DFT results

At the DFT-r2SCAN level, Ag substituting for Cu in SrCu2O2 [I41/amd] (1 in 12) shows a lattice constant a of 5.473 Å, a lattice constant c of 9.863 Å, a mean distance from the doped site to its 2 nearest neighbours of 2.091 Å and a change in volume per atom of 1.189 %.

According to DFT-r2SCAN, SrTiPt2Al [I-4m2] has a lattice constant a of 4.199 Å and a lattice constant c of 11.48 Å.

At the DFT-r2SCAN level, hexagonal Mg4IrPtAl2 [P-6m2] shows a lattice constant a of 4.325 Å, a lattice constant c of 8.686 Å, a density of 6.356 g/cm³, a mean distance to the nearest neighbour of 2.676 Å and a shortest distance between two atoms of 2.497 Å.

At the DFT-r2SCAN level, a Hg atom occupying a Zn lattice site (next to 12 Zn) in cubic VZn7 [Fm-3m] (sublattice concentration 1/28) (remark: doubtful) shows a lattice constant a of 7.747 Å, a mean distance from the doped site to its 12 nearest neighbours of 2.802 Å and a change in volume per atom of 4.282 %.

At the r2SCAN+rVV10 level, a Cl atom occupying a S lattice site in tetragonal TlCuS [P4/nmm] (sublattice concentration 1/8) shows a lattice constant a of 3.905 Å, a lattice constant c of 8.143 Å, a mean distance from the doped site to its 4 nearest neighbours of 2.903 Å and a change in volume per atom of 1.149 %.

At the DFT-r2SCAN level, orthorhombic SrCa2WN4 [Pmn21] shows a lattice constant a of 7.799 Å, a lattice constant b of 6.479 Å and a lattice constant c of 5.546 Å.

According to DFT-r2SCAN, Sb substituting for S in CdHg3STe3 [Amm2] (1 in 4) has a lattice constant a of 4.548 Å, a lattice constant b of 9.022 Å, a lattice constant c of 12.97 Å, a mean distance from the doped site to its 4 nearest neighbours of 2.764 Å and a change in volume per atom of 1.222 %.

According to DFT-r2SCAN, monoclinic Hg2AsCl2 [C2/m] has a lattice constant a of 14.10 Å, a lattice constant b of 8.300 Å and a lattice constant c of 8.995 Å.

At the DFT-r2SCAN level, a Li atom occupying a W lattice site in beta-WP2 (12.5% Li doping) shows a lattice constant a of 3.161 Å, a lattice constant b of 11.26 Å, a lattice constant c of 5.011 Å, a mean distance from the doped site to its 7 nearest neighbours of 2.534 Å and a change in volume per atom of 0.543 %.

According to DFT-r2SCAN, an Al atom occupying a Mn lattice site in tetragonal BaMn2PAs [I4mm] (sublattice concentration 1/10) has a lattice constant a of 4.167 Å, a lattice constant c of 13.24 Å, a mean distance from the doped site to its 4 nearest neighbours of 2.467 Å and a change in volume per atom of 15.99 %.

According to DFT-r2SCAN, a W atom occupying a Mo lattice site in tetragonal MoCuAl4 [P4/mmm] (sublattice concentration 1/4) has a lattice constant a of 3.950 Å, a lattice constant c of 6.545 Å, a mean distance from the doped site to its 8 nearest neighbours of 2.646 Å and a change in volume per atom of 0.036 %.

According to DFT-r2SCAN, Zr substituting for Ti in Ti2PdZn [I4/mmm] (1 in 18) has a lattice constant a of 3.917 Å, a lattice constant c of 8.054 Å, a mean distance from the doped site to its 12 nearest neighbours of 2.846 Å and a change in volume per atom of 1.105 %.

At the DFT-r2SCAN level, a Cd atom occupying a Ga lattice site in hexagonal Mg2PdGa3 [P63/mmc] (sublattice concentration 1/18) shows a lattice constant a of 5.248 Å, a lattice constant c of 8.515 Å, a mean distance from the doped site to its 6 nearest neighbours of 2.717 Å and a change in volume per atom of 1.189 %.

According to DFT-r2SCAN, WZnAl2 [I-4m2] has a lattice constant a of 3.703 Å and a lattice constant c of 8.456 Å.

At the DFT-r2SCAN level, orthorhombic YPd2Cu [Fmmm] shows a lattice constant a of 5.920 Å, a lattice constant b of 5.914 Å, a lattice constant c of 7.742 Å, a density of 8.950 g/cm³, a mean distance to the nearest neighbour of 2.850 Å and a mean distance from Y to its 12 nearest neighbours of 2.886 Å.

At the DFT-r2SCAN level, tetragonal Ag4TeO5 [I4/m] shows a lattice constant a of 8.394 Å, a lattice constant c of 3.902 Å, a density of 7.720 g/cm³, a mean distance to the nearest neighbour of 2.085 Å and a shortest distance between two atoms of 1.928 Å.

According to DFT-r2SCAN, tetragonal Ti2Ge [P4/nmm] has a lattice constant a of 3.697 Å, a lattice constant c of 7.128 Å, a density of 5.737 g/cm³, a mean distance to the nearest neighbour of 2.626 Å and a shortest distance between two atoms of 2.615 Å.

According to DFT-r2SCAN, rhombohedral La3BiO [R-3m] has a lattice constant a of 7.176 Å and a lattice constant c of 8.776 Å.

According to DFT-r2SCAN, cubic Pd2NiZn [Fm-3m] has a lattice constant a of 5.982 Å.

At the DFT-r2SCAN level, a Si atom occupying a Ge lattice site in tetragonal Zn2GeO4 [I41/amd] (sublattice concentration 1/4) shows a lattice constant a of 5.868 Å, a lattice constant c of 8.299 Å, a mean distance from the doped site to its 4 nearest neighbours of 1.666 Å and a change in volume per atom of -1.678 %.

At the DFT-r2SCAN level, tetragonal Mg2HfPd9 [P4/mmm] shows a lattice constant a of 3.958 Å and a lattice constant c of 11.81 Å.

According to DFT-r2SCAN, tetragonal ZrPd9Sb2 [P4/mmm] has a lattice constant a of 4.015 Å and a lattice constant c of 12.04 Å.

According to DFT-r2SCAN, a Nb atom occupying a vanadium lattice site in tetragonal VSiSb [P4/nmm] (sublattice concentration 1/8) has a lattice constant a of 3.558 Å, a lattice constant c of 7.865 Å, a mean distance from the doped site to its 9 nearest neighbours of 2.748 Å and a change in volume per atom of 1.695 %.

According to DFT-PBEsol, a Ni atom occupying a Fe lattice site in tetragonal FeRh2S4 [I41/amd] (sublattice concentration 1/4) has a lattice constant a of 6.728 Å, a lattice constant c of 9.533 Å, a mean distance from the doped site to its 4 nearest neighbours of 2.151 Å and a change in volume per atom of 0.443 %.